Calculated properties

Calculations on B<sub>2</sub>Cr<sub>2</sub>Ni (P4/mbm) with DFT (r2SCAN) yield an electric field gradient (EFG) V<sub>zz</sub> at chromium nuclei of 1.16 ×10²¹ V/m², a chromium electric field gradient (EFG) asymmetry parameter of 0.70, a Cr quadrupolar coupling magnitude of 4.21 MHz, a max. NQR freq. (Cr) of 2.27 MHz, an electric field gradient (EFG) V<sub>zz</sub> at nickel nuclei of -2.17 ×10²¹ V/m² and a nickel electric field gradient (EFG) asymmetry parameter of 0.00.

Calculations on IrLaMg<sub>2</sub> (Cmcm) with DFT (r2SCAN) yield a C<sub>11</sub> of 90.0 GPa, a C<sub>12</sub> of 55.4 GPa, a C<sub>13</sub> of 60.5 GPa, a C<sub>22</sub> of 102 GPa, a C<sub>23</sub> of 33.9 GPa and a C<sub>33</sub> of 83.1 GPa.